## BSe in #160
r²SCAN+rVV10 results
E_exf per unit area: 17.2 meV/Å^2
layer exfoliation energy (ΔE_exf): 39 meV/atom
single-layer ionization energy (IE): 5.89 eV
1L electron affinity: 2.92 eV

## Ca₃MgN₂ (calcium magnesium nitride) in #12
r²SCAN+rVV10 results
E_exf per unit area: 67.8 meV/Å^2
layer exfoliation energy (ΔE_exf): 235 meV/atom
exfoliation energy relative to a lower-energy bulk stacking: 68.9 meV/Å^2
monolayer DOS at EF: 0.45 per eV per atom
Φ_monolayer: 3.51 eV

## Ba₂Cr₃As₂O₂ in #139, neutral vacant Cr site, 2a site (0, 0, 0), Cr-rich conditions
r2SCAN meta-GGA results
energy of formation: 1.74 eV

## Sb₂Te₃ in #12, I-for-Te substitution, Wyckoff 4i, at 0.43 0 0.14 in direct coordinates
DD-RSH-CAM results
(+1/0) charge transition level above the VBM: 0.39 eV
donor ionization energy (+1/0): 0.00 eV

## ordered CuGa₀.₅Al₁.₅ in #115
r2SCAN meta-GGA results
nearest-neighbour Cu–Al distance: 2.48 Å
nearest-neighbour Cu–Ga distance: 2.49 Å

## Cu₂HgGeTe₂S₂ in #42, (113) surface, Ge-terminated, with CuS beneath
r2SCAN meta-GGA results
vacuum work function: 4.39 eV

## Ag₆SiF₁₂ in #148, (101̄1) surface, F-terminated, with Ag, F and Ag beneath
r2SCAN meta-GGA results
change in distance of the outermost F atoms from the slab midplane on relaxation: -0.09 Å

## CsTmZnTe₃ (cesium thulium zinc telluride) in #63, vacant Te site, Wyckoff position 8f (0, 0.38, 0.55), at the chemical potential limit most favorable to the defect
r²SCAN+rVV10 with HSE06 band edges results
remark: further charges may be stable
defect formation energy ΔHD,q (q = +2, EF = EV): 0.40 eV
defect formation energy ΔHD,q (q = +1, EF = EV): 1.10 eV
defect formation energy ΔHD,q (q = 0, EF = EV): 1.66 eV

## AgMg₂GaTe₄ (silver magnesium gallium telluride) in #121, (110) surface, Te-terminated, with 2 Mg beneath, from the bulk band edges
r²SCAN+rVV10 results
ionization potential: 5.66 eV

## Co2(TeO3)F2 in Pnma, (010) surface, ending in F over Co, from the bulk band edges
HSE06 hybrid DFT results
conduction band minimum below the vacuum level: 2.77 eV

## AuAlS2 in Cmme
r²SCAN+rVV10 results
E_exf per unit area: 16.4 meV/Å^2
layer exfoliation energy (ΔE_exf): 87 meV/atom
exfoliation energy of the unrelaxed monolayer: 19.7 meV/Å^2
single-layer ionization energy (IE): 6.49 eV

## β-Si₃N₄ in #176, Ti-for-Si substitution
HSE06 hybrid DFT results
remark: shallow levels aren't counted
maximum stable defect charge q: 0 e
most negative thermodynamically stable charge state: -2 e

## ordered Ba₀.₅Sr₀.₅TiO₃ in #107, (110) surface, BaSrO₂-terminated, with Ti₂O₄ beneath, from the bulk band edges
r2SCAN meta-GGA results
conduction band minimum below the vacuum level: 1.05 eV

## CuAlSeS in #24, vacant Se site
DD-RSH-CAM results
(+2/0) charge transition level above the VBM: 0.97 eV
(+2/0) charge transition level below the CBM: 2.38 eV
acceptor ionization energy (0/−1): 2.27 eV
(0/−1) charge transition level below the CBM: 1.08 eV
(−1/−2) charge transition level above the VBM: 2.87 eV
(−1/−2) charge transition level below the CBM: 0.48 eV

## SrAs₂O₄ in #5, (401̄) surface, As-terminated, with O, O, O, As, Sr, O and As beneath, from the bulk band edges
HSE06 hybrid DFT results
conduction band minimum below the vacuum level: 1.62 eV

## LiMg₄Os₂H₁₃ (lithium magnesium osmium hydride) in #194, self-trapped hole
r2SCAN meta-GGA results
E_trap: 0.83 eV
level position above the VBM: 2.22 eV
strain energy of the distorted lattice: 1.39 eV
migration barrier: 0.10 eV

## rocksalt MgO, complex formed by a vacant O site and a H interstitial
HSE06 hybrid DFT results
remark: the atom fills the vacancy
Eb (isolated defects minus complex) for Va_O× + Hᵢ• → (Va_O-Hᵢ)•: 3.99 eV

## ferroelectric SrBi₂Ta₂O₉, Li-for-Sr substitution, at the allowed chemical potentials that minimize its formation energy
r²SCAN with HSE06 band edges results
defect formation energy E^f for a mid-gap Fermi level: 0.81 eV

## CaLa₂Se₄ (calcium lanthanum selenide) in #122, (101) surface, terminated by a half layer of La, with Se and Ca beneath, from the bulk band edges
HSE06 hybrid DFT results
ionization potential: 4.60 eV

## ScWN3 in P21/m, Mg on Sc's site
r²SCAN with HSE06 band edges results
remark: further charges may be stable
unpaired electron count at charge 0: 1
unpaired electron count at charge -1: 0.00

## BAs in F-43m, P migration by the interstitial mechanism, zinc-blende, charge -1
HSE06 hybrid DFT results
E_mig for 3D diffusion: 1.66 eV

## GaCrSnO₆ (gallium chromium tin oxide) in #102, (110) surface, O-terminated, with 2 O beneath, from the bulk band edges
r2SCAN meta-GGA results
conduction band minimum below the vacuum level: 6.53 eV

## ordered AgIn₀.₅Ga₀.₅Te₂ in #82, vacant Ga site, at the allowed chemical potentials that minimize its formation energy
r²SCAN+rVV10 with HSE06 band edges results
remark: further charges may be stable
defect formation energy ΔHD,q (q = +1, EF = EV): 2.04 eV
defect formation energy ΔHD,q (q = 0, EF = EV): 1.93 eV
defect formation energy ΔHD,q (q = -1, EF = EV): 2.00 eV
defect formation energy ΔHD,q (q = -2, EF = EV): 2.71 eV
defect formation energy ΔHD,q (q = -3, EF = EV): 3.39 eV

## Au4SnSb3 in Pm-3m, (110) surface, ending in half a plane of Au2Sb2 over Au2SnSb
r2SCAN meta-GGA results
azimuthally averaged tensile surface stress: 1.1 N/m